First-principles data

Crystal; Space group; System; Method; Volume per atom [A^3/atom]
CsTlPdSe2 (cesium thallium palladium selenide); Imm2, orthorhombic; -; r2SCAN; 31
CuGeAsS; R3m, rhombohedral; -; PBEsol; 20
CsZnAs (cesium zinc arsenide); P63/mmc, hexagonal; -; PET-OMAD-S (machine-learned potential); 30
CsKRbAu3As2; R3m, rhombohedral; 1 + 1 superlattice; HSE06; 31